According to one-shot HSE06 on r2SCAN+rVV10 orbitals and geometries, a freestanding HfO2 membrane with (011) faces and 8 cation layers, derived from the polar oIII polymorph (Pca2_1) (top and bottom surfaces each losing 1 O per 37 Å² cell and gaining 2 Cl per O lost, polar direction c) (remark: not checked against measurements; includes the effect of the field from its faces' net charge; it may have no barrier to the lower form; rough, as the bare film leaves this phase; only metastable) has a total-energy change per oxygen atom of the bare film replaced by 2 Cl, with uptake of HCl and release of H2O (exothermic if negative) of -1.345 eV.